crystal, system, theory, remark, dissociation energy (T = 0 K) [eV]
gas-phase fragmentation [Ga(NCO)]⁺ → Ga⁺ + NCO, -, ωB97M-V//ωB97X-D3(BJ), not checked against measurements, 0.65
the gas-phase dissociation i-C3F7⁻ → C3F6 + F⁻, parent molecule: heptafluoroisopropyl radical, ωB97M-V//ωB97X-D3(BJ), not checked against measurements, 2.08